monoclinic Co3PdTe8 [C2/m], +0.8% [010] uniaxial strain by r²SCAN => longest Co bond length in the first coordination shell 2.576 Å, mean transverse strain ε_trans -0.291 %